Calculated properties

At the PBE0-D3(BJ)//ωB97X-D3(BJ) level, the gas-phase silylation Ir(MeCp)(cod) + SiH4 → Ir(SiH3)(cod) + MeCpH (MeCpH: 1-methylcyclopentadiene, cod: 1,5-cyclooctadiene) (remark: not checked against measurements) shows a H(TS) − ΣH(isolated starting reactants) at 298 K for step 2 of 2 on the singlet path of 100.7 kJ mol⁻¹.
According to LAK on r2SCAN geometries, an O atom (bonded to 1 In, 1 Ga and 2 Zn; 3.50 Å from the defect) at an O vacancy (charge +2; the missing O was bonded to 2 Ga and 1 Zn; nearest metals Zn at 2.2 Å, Ga at 2.3 Å, Ga at 2.6 Å, Zn at 3.3 Å and Zn at 3.5 Å) in In-Ga-Zn oxide (amorphous, 1:2:1 metal atomic ratio) (remark: such values missed their lab check; a learned potential made the glass; the sign means little, as η is near 1) has a ¹⁷O QCC (C_Q) of -1.87 MHz.
According to r2SCAN+rVV10, HfCl4 adsorbed on a full inhibitor layer of (dimethylamino)trimethylsilane (bound by SiMe3(NMe2) + H* → SiC3H9* + C2H7N; 2.8 per nm²), less one molecule per cell, on Cu2O(100) with 5.6×10¹⁴ cm⁻² bridging OH (copper native oxide model) (cell footprint 1.43 nm²) (remark: not checked against measurements; includes a rearrangement of the surface) has an adsorption energy for molecular (undissociated) adsorption, negative if favorable of -1.72 eV.
At the rev-vdW-DF2 level, the band of the skeletal bend at OH bonded to two Hf (mixed with the antisymmetric Hf-O stretch of OH bonded to two Hf; bend of OH bonded to two Hf; one mode per cell) at the reacting site before the step O-H* + HfCl4 → O-HfCl3* + HCl on OH-terminated monoclinic HfO2(001) (7.6 bridging OH nm⁻²) (cell covering 1.1 square nanometres) (remark: such values missed their lab check in r2SCAN+rVV10; less sure, as it couples to atoms that were held) shows a harmonic wavenumber of 510 cm^-1.